With DD-PBE0 on HSE06 geometries, we obtain for a Si-on-Al substitution next to an O-on-N substitution in w-aluminum nitride (charge +1, spin 1/2, about Cs symmetry, nucleus: Al with 4 N at 1.88 to 1.91 Å, 2.99 Å from the atom with the most spin, mean of 2 alike) (remark: this charge is never the stable one) a ²⁷Al nuclear quadrupole coupling constant (NQCC) of 3.76 MHz and an atomic spin population (Voronoi partitioning) of 0.008 electrons. With HSE06 hybrid DFT, we obtain for a Mo-on-Al substitution in α-aluminum oxide [No. 167] (charge -1, spin 1, about C3 symmetry, nucleus: Al with 6 O at 1.80 to 2.00 Å, 3.29 Å from the atom with the most spin, mean of 3 alike) a ²⁷Al nuclear quadrupole coupling constant (NQCC) of -4.55 MHz, an EFG asymmetry (V_xx − V_yy)/V_zz of 0.64, an atomic spin population (Voronoi partitioning) of 0.004 electrons, a s contribution to the site's PAW-sphere spin magnetisation of 0.001 electrons, a local p-channel spin population (PAW-sphere projection) of 0.001 electrons and a N_d↑ − N_d↓ in the atom's PAW sphere of 0.001 electrons.